orthorhombic Sr2MgP2 (Cmc2_1) | HSE06 hybrid DFT | calculated least direct gap: 2.21 eV
orthorhombic BaFeH8 (Amm2) | r2SCAN meta-GGA | calculated least direct gap: 2.33 eV
tetragonal Ba2CoSbO6 (I4/mmm) | HSE06 hybrid DFT | calculated least direct gap: 2.83 eV
tetragonal Na2BaSnS4 (I-42m) | HSE06 hybrid DFT | calculated least direct gap: 3.65 eV; vs observed: Na2BaSnS4 (tetragonal, I-42d): band gap 3.27 eV (single crystal)
CsAuOF2 (P21/m) | HSE06 hybrid DFT | calculated least direct gap: 3.00 eV | density: 5.27 g/cm³
monoclinic Be2SbO2 (P2_1/c) | HSE06 hybrid DFT | calculated least direct gap: 0.58 eV
orthorhombic CuGe2P3 (Imm2) | HSE06 hybrid DFT | calculated least direct gap: 0.60 eV; vs observed: CuGe2P3 (E1, F-43m): optical gap 0.9 eV (powder, 300 K, diffuse reflection)
orthorhombic BaCuO2 (Cmcm) | HSE06 hybrid DFT | calculated least direct gap: 3.14 eV | density: 5.93 g/cm³
trigonal Ba2MgCl6 (P-31m) | r2SCAN0 | calculated least direct gap: 7.06 eV | density: 3.06 g/cm³ | energy above competing phases: 167 meV/atom
monoclinic Ba2CoPtO6 (C2) | r2SCAN+U | calculated least direct gap: 1.12 eV
monoclinic LiMg2AlTe4 (Pc) | HSE06 hybrid DFT | calculated least direct gap: 3.07 eV | calculated band gap with spin-orbit coupling: 2.80 eV | density: 3.87 g/cm³ | energy above competing phases: 6 meV/atom
cubic CuBr (Pm-3m) | HSE06 hybrid DFT | calculated least direct gap: 2.55 eV; vs observed: CuBr (γ, cubic, F-43m): band gap 3.08 eV (direct, at low temperature)
tetragonal CsNa2Pb2Cl7 (P4/mmm) | HSE06 hybrid DFT | calculated least direct gap: 2.74 eV
monoclinic Cs2NaAuI4Cl2 (P2_1/c), non-spin-polarized | DFT (PBE) | calculated least direct gap: 1.24 eV
tetragonal Li10Cu2O7 (I-4m2) | r2SCAN meta-GGA | calculated least direct gap: 0.89 eV
orthorhombic BaPbFe2O5 (Imma) | r2SCAN meta-GGA | calculated least direct gap: 1.64 eV
LiCuS (P4/nmm) | HSE06 hybrid DFT | calculated least direct gap: 2.51 eV
trigonal Si2O3ClF (P3) | HSE06 hybrid DFT | calculated least direct gap: 7.42 eV
tetragonal Ag2SnBr2F4 (I4/mmm) | HSE06 hybrid DFT | calculated least direct gap: 0.94 eV
rhombohedral AcAlCl6 (R3) | HSE06 hybrid DFT | calculated least direct gap: 6.33 eV
orthorhombic BaCaSn (Pnma) | HSE06 hybrid DFT | calculated least direct gap: 0.69 eV | density: 4.28 g/cm³ | energy above competing phases: -61 meV/atom
Rb2Mg(TeO3)2 (R-3m) | HSE06 hybrid DFT | calculated least direct gap: 5.15 eV
monoclinic Ca2Cu2ThSe5 (C2/m) | HSE06 hybrid DFT | calculated least direct gap: 1.52 eV
rhombohedral MgPtO3 (R-3) | HSE06 hybrid DFT | calculated least direct gap: 3.97 eV
monoclinic NaBaInP2 (P2_1/c) | DFT (PBE) | calculated least direct gap: 1.13 eV
tetragonal Cs2PdBr5 (P4/mmm) | HSEsol | calculated least direct gap: 0.98 eV | density: 4.30 g/cm³ | energy above competing phases: 4 meV/atom
orthorhombic GeCl2 (Pnma) | HSE06 hybrid DFT | calculated least direct gap: 3.92 eV
monoclinic AgAl3Te5 (C2) | HSE06 hybrid DFT | calculated least direct gap: 2.43 eV
Hg3O2(TeO3) (P3m1) | HSE06 hybrid DFT | calculated least direct gap: 2.38 eV
tetragonal Li5CuS3 (I-4m2) | HSE06 hybrid DFT | calculated least direct gap: 3.56 eV
tetragonal FeVO4 (I-4) | PBE+U | calculated least direct gap: 2.30 eV; vs observed: FeVO4 (P-1): optical gap 2.1 eV
cubic Pb2ScTaO6 | HSE06 hybrid DFT | calculated least direct gap: 3.65 eV